First-principles data

NaReO4 (I4_1/a) | GGA-PBEsol | directionally averaged long-wavelength refractive index: 1.934 | refractive index difference ne − no: 0.028
γ-CuCl | GGA-PBEsol (remark: doubtful) | directionally averaged long-wavelength refractive index: 2.432 [observed: refractive index 1.9613 (at 632.8 nm)]